r2SCAN+rVV10 gives Hf0.5Zr0.5O2:Ga (Pca2₁, 12.5% cation-site substitution, 3.12% of O sites vacant for charge balance) ((001) film with εxx = εyy = +2% in the film plane, one quasirandom Hf14Zr14Ga4O62 supercell, monodomain, index 1 for the long axis, index 3 for the polarization direction relative to fluorite) (remark: the polar phase is strongly distorted) a frozen-ion piezoelectric constant e33 of 0.38 C/m2, an e33, ionic part of -2.25 C/m2 and a clamped-ion C33 of 412 GPa.

r2SCAN+rVV10 gives polar orthorhombic (Pca21) Hf0.5Zr0.5O2 with Er on 6.25% of the cation sites and compensating vacancies on 1.56% of the O sites ((111) film at 0% biaxial strain, one quasi-random Hf15Zr15Er2O63 cell, single domain, axis 1 the long one and 3 along the polarization as counted from fluorite) a frozen-ion piezoelectric constant e33 of 0.60 C/m2, an e33, ionic part of -1.94 C/m2 and a clamped-ion C33 of 430 GPa.

r2SCAN+rVV10 predicts that ZrO2:Sc (Pca2₁, 6.25% cation-site substitution, 1.56% of O sites vacant for charge balance) ((001) film with εxx = εyy = -1% in the film plane, one quasirandom Zr30Sc2O63 supercell, monodomain, index 1 for the long axis, index 3 for the polarization direction relative to fluorite) has a frozen-ion piezoelectric constant e33 of 0.64 C/m2, an e33, ionic part of -1.75 C/m2 and a clamped-ion C33 of 429 GPa.

r2SCAN+rVV10 gives Sb-substituted wurtzite AlN (25% cation-site substitution) (fully relaxed, single Al36Sb12N48 SQS, single domain) a frozen-ion piezoelectric constant e33 of -0.78 C/m2, an e33, ionic part of 0.96 C/m2 and a clamped-ion C33 of 393 GPa.